DFT results

crystal  functional  remark  binding energy at the global-minimum site with respect to the free atom, positive if bound [eV]  E_TS (through-sheet penetration, free atom = 0) [eV]  energy change from an adatom on the pristine sheet to the most stable site [eV]  transition-state energy for passing through the sheet, relative to an adatom on the pristine sheet [eV]
single Ru atom on S-deficient freestanding monolayer 1T-HfS2, one S atom removed from the top surface  rev-vdW-DF2 on r²SCAN+rVV10 geometries  the same calculation in r2SCAN+rVV10 missed its lab check; may not be converged  5.85  -3.93  -0.89  1.03